First-principles data

compound & symmetry & case & functional & atomic volume [Å³/atom] \\
\hline
Co₂PdZr₂ & #71 & - & r2SCAN meta-GGA & 15.9 \\
F₈K₂LaLu & #123 & 1 + 1 superlattice & r2SCAN meta-GGA & 15.9 \\
CsRhS₂ & #166 & - & HISS & 22.0 \\
ScInSe2 & R3m & - & SG4 & 24.0 \\